Simulation summary

According to transition-state theory on PBEsol with r2SCAN+rVV10's prefactor, a single Co adatom on Cu(100) with Pt in a quarter of its top layer (remark: not checked against measurements; the added element's arrangement is assumed; the prefactor is assumed, and may be tenfold off) has a rate per path of the adatom exchange mechanism with a surface-layer atom at 25 °C of 0.00051 s⁻¹, a rate per path of the adatom exchange mechanism with a surface-layer atom at 100 °C of 0.79 s⁻¹, a rate per path of the adatom exchange mechanism with a surface-layer atom at 250 °C of 3400 s⁻¹ and a rate per path of the adatom exchange mechanism with a surface-layer atom at 400 °C of 350000 s⁻¹. At the transition-state theory on r2SCAN+rVV10 level, a single W adatom on Al(111) with Ag in a quarter of its top layer (remark: not checked against measurements; a lower site may have been missed; the adatom is metastable, as it's lower once it enters or rearranges the surface; functionals disagree on its spin; the added element's arrangement is assumed; the prefactor is assumed, and may be tenfold off) shows a rate per path of the adatom exchange mechanism with a surface-layer atom at 25 °C of 350000 s⁻¹, a rate per path of the adatom exchange mechanism with a surface-layer atom at 100 °C of 1.2e+07 s⁻¹, a rate per path of the adatom exchange mechanism with a surface-layer atom at 250 °C of 8e+08 s⁻¹ and a rate per path of the adatom exchange mechanism with a surface-layer atom at 400 °C of 8.6e+09 s⁻¹. According to transition-state theory on r2SCAN+rVV10, one adsorbed W atom on an Mo(211) substrate (remark: this method missed its lab check on barriers; the adatom is metastable, as it's lower once it enters or rearranges the surface; the program warned about an electronic state; the slab's magnetism may be an artefact; the prefactor is assumed, and may be tenfold off) has a rate per path of the adatom exchange mechanism with a surface-layer atom at 25 °C of 8.9e-10 s⁻¹, a rate per path of the adatom exchange mechanism with a surface-layer atom at 100 °C of 1.7e-05 s⁻¹, a rate per path of the adatom exchange mechanism with a surface-layer atom at 250 °C of 1.4 s⁻¹ and a rate per path of the adatom exchange mechanism with a surface-layer atom at 400 °C of 700 s⁻¹. According to transition-state theory on r2SCAN+rVV10 with PBEsol's prefactor, a single Mn adatom on Pd(100) (remark: this method missed its lab check on barriers; the slab's magnetism may be an artefact; the prefactor is assumed, and may be tenfold off) has a rate per path of the adatom exchange mechanism with a surface-layer atom at 25 °C of 0.0041 s⁻¹, a rate per path of the adatom exchange mechanism with a surface-layer atom at 100 °C of 4.1 s⁻¹, a rate per path of the adatom exchange mechanism with a surface-layer atom at 250 °C of 11000 s⁻¹ and a rate per path of the adatom exchange mechanism with a surface-layer atom at 400 °C of 890000 s⁻¹.